{"compound": "a-SiO2 (4.1 OH/nm²)", "system": "reaction O-H* + MoO2Cl2 → O-MoO2Cl* + HCl at a full inhibitor layer of pivalic acid (bound by tBuCOOH + OH* → C5H9O2* + H2O; 2.8 per nm²), less one molecule per cell,, cell footprint 1.45 nm²", "method": "HSE06-D3(BJ)//r2SCAN+rVV10", "remark": "not checked against measurements; one patch of a glass that a learned potential made; the slab has a lower form", "ΔETS (vs. separated reactants) [eV]": 0.00, "ΔE‡ (from the adsorbed state) [eV]": 0.82, "ΔEr for forming the adsorbed products from the non-interacting reactants [eV]": -0.29, "reaction energy from the separated reactants to the separated products [eV]": -0.25}
{"compound": "a-Si3N4 with an areal density of 4.3 per nm² for NH2 and 4.3 per nm² for NH", "system": "reaction N-H* + Hf(MeCp)2Me(OMe) → N-Hf(MeCp)2(OMe)* + CH4 (Hf(MeCp)2Me(OMe) = methoxo(methyl)bis(methylcyclopentadienyl)hafnium) at a full inhibitor layer of acetic acid (bound by AcOH + NH2* → C2H3O2* + NH3; 4.3 per nm²), less one molecule per cell,, cell footprint 1.16 nm²", "method": "HSE06-D3(BJ)//r2SCAN+rVV10", "remark": "not checked against measurements; a spectator ligand has slipped on or left its metal; its edge-sharing tetrahedra may be unusually reactive; one patch of a glass that a learned potential made; the slab has a lower form", "ΔETS (vs. separated reactants) [eV]": 1.13, "ΔE‡ (from the adsorbed state) [eV]": 2.24, "change in transition-state energy due to the inhibitor (inhibited − uninhibited, most favorable site on each) [eV]": 1.21, "ΔEr for forming the adsorbed products from the non-interacting reactants [eV]": -1.04, "reaction energy from the separated reactants to the separated products [eV]": -1.02}